DFT results

Crystal & Space group & Theory & Remark & Result \\
\hline
B3KSi & Cm, #8 & HSE06 hybrid DFT & - & calculated E_gap 2.79 eV \\
EuLaO6ScZr & Pc, #7 & r2SCAN meta-GGA & the magnetic order is undecided & largest atom-resolved magnetic moment 6.67 μ_B; magnetization 0.60 T; energetic preference for ferromagnetism over the lowest-lying alternative ordering 0.0 meV per magnetic atom \\
InKSn2 & Cmcm, #63 & HSE06 hybrid DFT & - & calculated E_gap 0.00 eV \\
MgRbSb & P4/nmm, #129 & r2SCAN meta-GGA & - & calculated E_gap 1.51 eV \\